Computed values

optB88-vdW on rev-vdW-DF2 geometries gives an ordered monolayer of the silanetriol C18H40O3Si (O-H* + R-Si(OH)3 → O-Si(OH)2R* + H2O, R = octadecyl) on (0001)-oriented α-Al2O3 with a hydroxylated surface (15.3 bridging OH sites/nm²) (remark: not checked against measurements; the silanes aren't cross-linked; a small difference, which magnifies errors) a differential reaction energy per molecule from 3.41 to 5.11 molecules/nm² (negative = favorable) of -1.1 eV.